Simulation summary

compound & symmetry & theory & m$_{e}$* [m0] \\
\hline
TiAs2S6 & R3 & rVV10 & 1.73 \\